{"compound": "Pd2InGa", "space_group": "P4/mmm", "method": "PBEsol", "C44 [GPa]": 48.57, "unscreened plasma energy averaged over polarisation directions [eV]": 7.125, "Drude plasma frequency for light polarized in the basal plane [eV]": 7.354, "⟨ρλ⟩ (orientational average) [10⁻¹⁶ Ω m²]": 8.817, "basal-plane ρλ [10⁻¹⁶ Ω m²]": 8.122, "ρ_0 × λ (∥ c) [10⁻¹⁶ Ω m²]": 10.64}